[r2SCAN+rVV10 on rescaled rev-vdW-DF2 geometries] subsurface N interstitial in RuAl(110) (Al/Ru termination), 5.3 N/nm² adlayer (4 per cell), weakest-bound atom placed in its most stable position 2.15 to 4.3 Å beneath the surface, all others adsorbed (remark: the same calculation in rev-vdW-DF2 missed its lab check on pure metals; the slab may have a lower magnetic state): energy with respect to surface-adsorbed N = 0.85 eV
[rev-vdW-DF2] N in a subsurface interstitial site of stepped Ru(10-15), 4.9 N/nm² adlayer (5 per cell), weakest-bound atom placed in its most stable position 2.15 to 4.3 Å beneath the surface, all others adsorbed (remark: this method missed its lab check on pure metals): energy with respect to surface-adsorbed N = 2.56 eV
[r2SCAN+rVV10 on rescaled rev-vdW-DF2 geometries] subsurface interstitial N under the Si-terminated MnP-type RhSi(011) surface, axes b < a < c, weakest-bound atom of a 5.1 N atoms/nm² adlayer (4 per cell), rest left on the surface, most stable site 2.15–4.3 Å below the surface (remark: the same calculation in rev-vdW-DF2 missed its lab check on pure metals; reference state: metastable, as a structure with another adatom moved lies lower): energy with respect to surface-adsorbed N = 0.92 eV
[rev-vdW-DF2] subsurface nitrogen occupying an interstitial position in Al-terminated Al3Ta(110), nitrogen overlayer of 4.3 atoms/nm² (3 per cell), most loosely bound atom at its most stable interstitial site within a depth of 2.15 Å, others left adsorbed (remark: this method missed its lab check on pure metals): energy with respect to surface-adsorbed N = 0.14 eV